- BCl3 adsorption complex on an amorphous SiO2 surface carrying Si-CH3 groups (4.1 groups/nm²), coverage 0.69 per nm², reacted: split into BCH3Cl2 (with CH3 from the surface, unbound) and Cl (on Si), 1 B-Cl bond opened: RPBE-D3//r²SCAN+rVV10 (remark: not checked against measurements; one small patch, and a learned potential made the glass; other products may be lower) energy of reactive adsorption from the gas phase, negative for exothermic adsorption -0.73 eV
- the gas-phase dissociation SiH2Br2 → SiHBr2 + H: PBE0-D3(BJ)//ωB97X-D3(BJ) (remark: not checked against measurements) bond dissociation energy at 0 K 3.58 eV
- clean (0001) surface of ruthenium, surface Ru atom (bonded to 9 Ru, and to Cl of the adsorbate; level with the adsorbate-free surface's top heavy atom; one of 3 alike) beside the adsorbed product of the step MoO2Cl2 → MoO2Cl* + Cl*, adsorbed at a surface density of 0.99 × 10¹⁴ per cm²: PBEsol ΔSCF on r²SCAN+rVV10 geometries (remark: its lab check passed, but had no case like this; the product may have lower forms) Ru 3d5/2 core-electron binding energy (CEBE) from EF on a scale anchored to one measured line 279.76 eV, Ru 3d5/2 CLS relative to the substrate component -0.23 eV
- pristine MgO(100), surface Mg atom (bonded to 5 O; 2.2 Å below the adsorbate-free surface's top heavy atom) beside intact adsorbed TiCl4, adsorbed at a surface density of 0.71 × 10¹⁴ per cm²: PBEsol ΔSCF on r²SCAN+rVV10 geometries (remark: its lab check passed, but had no case like this; its calibration, in a metal, may not carry over; a bond of the surface opens) Mg 2p3/2 core-electron binding energy (CEBE) from the adsorbate-free substrate's vacuum level on a scale anchored to one measured line 53.46 eV
- SiO2 on Si(001) (model 2), Si atom (bonded to 2 O at 1.61 to 1.63 Å and 2 Si at 2.32 to 2.35 Å; 2.3 Å from the defect's centre; 1.3 Å into the Si from the interface) at a regular Si-Si bond with added H (charge 0; spin moment 1 μB; 1.8 Å into the Si from the interface) in a stack: DFT-HSE06 (remark: one small model of the interface; atoms move off their sites; the passivant doesn't stay bonded at the defect; the named bond stays whole, and another breaks) ground-state Si partial charge from intrinsic atomic orbitals 1.08 e
- the gas-phase dissociative electron attachment e⁻ + Si(SiMe3)Cl2 → SiCl2⁻ + SiMe3: r²SCAN-D4//ωB97X-D3(BJ) (remark: not checked against measurements) minimum energy thermochemically required for the reaction at 0 K 0.58 eV
- Rh (space group Fm-3m), Co on Rh's site at the coherent twin boundary on (111): DFT-r2SCAN Bader charge on Co at the site closest to the fault plane 0.48 e, shortest interatomic distance from Co at the site adjacent to the fault plane (closest site) 2.662 angstrom, Bader charge of Co far from the fault 0.49 e, dNN(Co) far from the fault 2.666 angstrom, relaxation volume far from the fault -1.9 Å³
- a-InGaZnO4, O atom (bonded to 2 Ga and 2 Zn at 1.93 to 2.13 Å), no defects, quench #4: HSE06 on r²SCAN geometries (remark: such values missed their lab check; a learned potential made the glass) ¹⁷O quadrupolar coupling constant C_Q 2.83 MHz
- a-In2O3, In atom (bonded to 6 O at 2.09 to 2.60 Å), no defects, quench #4: r²SCAN with semicore states (remark: such values missed their lab check, which had only other elements; a learned potential made the glass) quadrupole coupling constant C_Q of ¹¹⁵In 171 MHz
- the (20-25) twin boundary in WC-type TaN: DFT-PBEsol (remark: not checked against measurements) work of separation (W_sep) 5.04 J/m^2
- Pca2_1 ZrO2:(Y,Ga) with 3.12% Y and 3.12% Ga on the cation sublattice and 1.56% charge-compensating V_O on the O sublattice, fully relaxed, single Zr30YGaO63 SQS: r²SCAN+rVV10 average Bader charge per Y atom 2.25 e, average Bader charge per Zr atom 2.69 e, average Bader charge per Ga atom 1.99 e, average Bader charge per O atom -1.35 e
- gas-phase dissociative ionization e⁻ + InMePh → InMe + Ph⁺ + 2 e⁻: B2GP-PLYP-D3(BJ)//ωB97X-D3(BJ) (remark: not checked against measurements) minimum energy thermochemically required for the reaction at 0 K 9.74 eV